Simulation summary

Q: What does vdW-DF-cx give for ordered ScCl₁.₅Br₁.₅ in #146?
A: The ΔEf is -2.43 eV atom⁻¹.

Task: estimate the GGA-PBE result for MoWTi₂Si₄ in #6 (+1% (001) biaxial strain).
Answer: density of states within about 0.2 eV of the Fermi energy 0.500 states/eV per atom, strain-induced change in total energy 2.468 meV per atom and average in-plane normal stress (+ tensile, − compressive) 3.082 GPa